Calculated properties

HSE06 gives a neutral vacancy on the Se sublattice in ZnBeSe2 (I-42d, tetragonal) (Se-rich) a formation energy of 3.96 eV.